Task: estimate the LDA result for Al₄In₂Se₅S [Cm] (remark: doubtful: it includes the strain energy of another functional's geometry).
Answer: E_mix (ref. InAl₂S₃ and InAl₂Se₃, both C2/m) -2.933 meV per atom